Calculated properties

The (0 0 1) face of potassium uranate (I4/mmm) (6.6 Å thick film) was studied in r²SCAN, where its surface energy per unit area equals 0.23 J/m2.

Within PET-OMAD-S (machine-learned potential), the (110) surface of Hf4RuZn3 (P4/mmm) (9.2 Å film) is found to have a surface energy per unit area of 1.85 J/m2.

Within LDA, the (1 0 0) face of La₂TaN₃O (Immm) (7.9 Å thick film) (remark: doubtful: it includes the strain energy of another functional's geometry) is found to have a surface energy per unit area of 1.30 J/m2.

Within SevenNet-0 (machine-learned potential), the (1 1 0) face of Rh₄Co (I4/m) (12.5 Å thick film) is found to have a surface energy per unit area of 2.06 J/m2.